When a Cl atom (in Cl2S, which has no bond to the surface; bonded to S; one of 2 alike) of reacted SOCl2 (split into Cl2S (with no bond to the surface) and O (on Si)) on (OH + H)/Si(100)-(2×1) (one pair per dimer, all OH on one side of the row) (surface concentration Γ = 0.85 nm⁻²) is calculated with r2SCAN ΔSCF on r2SCAN+rVV10 geometries (remark: not checked against measurements; the surface is metastable, as it has a lower form; other products may be lower), the initial-state contribution to the Cl 2p3/2 core-level shift relative to Cl bonded to S in gas-phase SOCl2 is -0.27 eV. We ran r2SCAN ΔSCF on r2SCAN+rVV10 geometries on a Cl atom (bonded to Cl, and to Ga of the surface) of intact adsorbed Cl2 on clean In0.5Ga0.5As(110) slab (surface concentration Γ = 0.69 nm⁻²) (remark: not checked against measurements; the alloy is an ordered stand-in; at best metastable, as a reacted form is lower) and found that its initial-state part of the Cl 2p3/2 XPS chemical shift relative to chlorine bonded to one neighboring chlorine in Cl2 vapor is -0.31 eV. We ran r2SCAN ΔSCF on r2SCAN+rVV10 geometries on a Cl atom (bonded to Cl) of intact adsorbed Cl2 on bare β-Si3N4(0001) (coverage 0.67 per nm²) (remark: not checked against measurements; the surface is metastable, as it has a lower form; at best metastable, as a reacted form is lower) and found that its initial-state part of the Cl 2p3/2 XPS chemical shift relative to chlorine bonded to one neighboring chlorine in Cl2 vapor is -0.71 eV.